Calculated properties

When the reaction Al(hfac)I2* → AlI2* + hfac* on Al/Cu-terminated θ-CuAl2(101) (hfac: hexafluoroacetylacetonate) is calculated with rev-vdW-DF2 (remark: this method puts whole depositions too far uphill; the surface itself rearranges), the reaction energy (each species adsorbed separately) is 0.30 eV.

We ran LAK on r2SCAN geometries on an O atom (bonded to 2 In and 1 Ga; 3.39 Å from the defect) at an O vacancy (charge +2; the missing O was bonded to 1 In and 2 Ga; nearest metals In at 1.9 Å, Ga at 2.5 Å, Ga at 2.6 Å, Ga at 3.0 Å and Ga at 3.3 Å) in amorphous In-Ga-Zn oxide (In:Ga:Zn = 2:3:1) (remark: such values missed their lab check; a learned potential made the glass) and found that its quadrupole coupling C_Q of ¹⁷O is 5.41 MHz.

When the band of the Al-N stretch of N bonded to Al and two C (one mode per cell) at the reacting site after the step Hf(NMe2)4 → Hf(NMe2)3* + NMe2* on AlN(10-10) (bare) (0.9 nm² cell) is calculated with rev-vdW-DF2 (remark: not checked against measurements; the product may have lower forms; less sure, as it couples to atoms that were held), the infrared intensity (per cell, field normal to the surface) is 2.1 km/mol.

We ran HSE06-D3(BJ)//r2SCAN+rVV10 on the etch step COF2(g) → COF (on 1 Al and 1 O) + F (on 1 Al), with the surface's Al-Al, Al-O and Al-O parted (COF2 breaking its C-F bond) on pristine (0001) facet of α-Al2O3 (1.37 nm² cell) (remark: not checked against measurements) and found that its adsorption energy before reaction (negative if bound) is -0.88 eV and its reaction energy (from the separated reactants to the product) is -2.62 eV.

When a surface Ti atom (bonded to 5 O, and to F of the adsorbate; 1.6 Å below the adsorbate-free surface's top heavy atom; one of 2 alike) beside intact adsorbed ClF3 on hydroxylated anatase TiO2(001) surface (4.7 terminal OH/nm²) (coverage 0.78 per nm²) is calculated with PBEsol ΔSCF on r2SCAN+rVV10 geometries (remark: its lab check passed, but had no case like this; the real surface's full reconstruction is left out; partly dissociated, with a bond stretched by over 18%; its calibration, in a metal, may not carry over; less sure for a transition metal in a compound), the core-level Ti 2p3/2 binding energy (from the vacuum level of the adsorbate-free surface, calibrated to one measured line) is 463.15 eV.

When an ordered monolayer of the thiol C18H38S (R-SH → RS* + ½ H2, R = octadecyl) on clean (100) facet of TiC (5.36 molecules per nm², 1 per cell) is calculated with r2SCAN+rVV10 on rev-vdW-DF2 geometries (remark: not checked against measurements), the reaction energy per molecule (from the uncoated surface and the gas, negative if favourable) is -2.08 eV and the work function of the uncoated surface is 4.54 eV.

We ran r2SCAN-D4/SMD//B3LYP-D4 on the aqueous cleavage of the Si-N bond of Si(OH)3-NHSiH3 (a cluster model of silicon nitride) by water (4 further explicit waters, in pure water, associative path) (remark: this method missed its lab check; the change with temperature is unreliable; ωB97M-V's Si-N barriers are far below those from measured etch rates) and found that its log10 of the Eyring rate per bond in s⁻¹ (80 °C, in pure water) is 1.0 and its log10 of the Eyring rate per bond in s⁻¹ (160 °C, in pure water) is 1.2.

We ran r2SCAN on an excess oxygen atom in a-Ru50Zr50 (in one cell, at the most stable site, with nearby atoms Zr 2.18, Zr 2.18, Zr 2.22, Ru 2.23, Zr 2.33, Zr 2.60 Å away) (remark: a learned potential made the glass) and found that its vibrational frequency of O in the fixed host (lowest of three modes) is 274 cm⁻¹, its vibrational frequency of O in the fixed host (middle of three modes) is 377 cm⁻¹ and its vibrational frequency of O in the fixed host (highest of three modes) is 432 cm⁻¹.